First-principles data

According to r²SCAN+U+rVV10, PbTiO2 [C2/m] has a cell volume per atom of 16 Å³ per atom. According to r2SCAN, BaTi5GaN2 [Cmcm] has a cell volume per atom of 19 Å³ per atom.